Computed values

an isolated system of one neutral argon atom and one neutral rhodium atom (lowest-energy state found, separate α and β spatial orbitals) was studied in scalar-relativistic CCSD(T) (remark: unlike r2SCAN's), where its net unpaired electron count at an internuclear distance of 0.35 Å equals 1.

Within scalar-relativistic r2SCAN, an isolated system of one neutral magnesium atom and one neutral chromium atom (lowest-energy state found, separate α and β spatial orbitals) is found to have a net unpaired electron count at an internuclear distance of 1 Å of 4, a net unpaired electron count at an internuclear distance of 1.1 Å of 4, a net unpaired electron count at an internuclear distance of 1.6 Å of 6, a net unpaired electron count at an internuclear distance of 1.8 Å of 6, a net unpaired electron count at an internuclear distance of 2 Å of 6 and a net unpaired electron count at an internuclear distance of 2.2 Å of 6.

an isolated system of one neutral oxygen atom and one neutral molybdenum atom (lowest-energy state found, separate α and β spatial orbitals) was studied in scalar-relativistic MP2 (remark: unlike r2SCAN's), where its net unpaired electron count at an internuclear distance of 0.8 Å equals 0.00 and its net unpaired electron count at an internuclear distance of 1.5 Å equals 2.

Within scalar-relativistic r2SCAN, an isolated system of one neutral strontium atom and one neutral tin atom (lowest-energy state found, separate α and β spatial orbitals) is found to have a net unpaired electron count at an internuclear distance of 1.3 Å of 0.00, a net unpaired electron count at an internuclear distance of 1.4 Å of 0.00, a net unpaired electron count at an internuclear distance of 1.5 Å of 0.00, a net unpaired electron count at an internuclear distance of 1.6 Å of 0.00, a net unpaired electron count at an internuclear distance of 1.8 Å of 0.00 and a net unpaired electron count at an internuclear distance of 2 Å of 0.00.

an isolated system of one neutral helium atom and one neutral niobium atom (lowest-energy state found, separate α and β spatial orbitals) was studied in scalar-relativistic r2SCAN, where its net unpaired electron count at an internuclear distance of 2.2 Å equals 5.

an isolated system of one neutral zirconium atom and one neutral thallium atom (lowest-energy state found, separate α and β spatial orbitals) was studied in scalar-relativistic r2SCAN, where its net unpaired electron count at an internuclear distance of 0.8 Å equals 3, its net unpaired electron count at an internuclear distance of 0.9 Å equals 3, its net unpaired electron count at an internuclear distance of 1 Å equals 3, its net unpaired electron count at an internuclear distance of 1.1 Å equals 3, its net unpaired electron count at an internuclear distance of 1.2 Å equals 3 and its net unpaired electron count at an internuclear distance of 1.3 Å equals 5.

Within scalar-relativistic LDA, an isolated system of one neutral krypton atom and one neutral ruthenium atom (lowest-energy state found, separate α and β spatial orbitals) (remark: unlike r2SCAN's) is found to have a net unpaired electron count at an internuclear distance of 0.3 Å of 2 and a net unpaired electron count at an internuclear distance of 2.4 Å of 2.

an isolated system of one neutral zirconium atom and one neutral tellurium atom (lowest-energy state found, separate α and β spatial orbitals) was studied in scalar-relativistic r2SCAN, where its net unpaired electron count at an internuclear distance of 0.35 Å equals 2, its net unpaired electron count at an internuclear distance of 0.4 Å equals 0.00, its net unpaired electron count at an internuclear distance of 0.45 Å equals 0.00, its net unpaired electron count at an internuclear distance of 0.5 Å equals 6, its net unpaired electron count at an internuclear distance of 0.6 Å equals 0.00 and its net unpaired electron count at an internuclear distance of 0.7 Å equals 0.00.